## Ta3WMoC4 (R3m), no spin
r²SCAN results
bulk modulus K: 327 GPa

## Mo3Zn5Al4 intermetallic (I4/mmm)
r²SCAN results
bulk modulus K: 152 GPa

## lanthanum tin sulfide La2SnS5 (Pbam)
r²SCAN results
bulk modulus K: 78 GPa

## Cs2KBi intermetallic (P63/mmc)
r2SCAN+rVV10 results
bulk modulus K: 11 GPa

## Hf2HgSe (P63/mmc)
r²SCAN results
bulk modulus K: 118 GPa

## silver indium telluride AgInTe2 (Pmc21)
r2SCAN+rVV10 results
bulk modulus K: 44 GPa
experiment: AgInTe2 (chalcopyrite, I-42d): bulk modulus 29.6 GPa

## Sr2Cl3 (P42/mcm), no spin
r²SCAN results
bulk modulus K: 28 GPa

## Ti3Ta4Ru7 intermetallic (R-3m)
GGA-PBE results
bulk modulus K: 237 GPa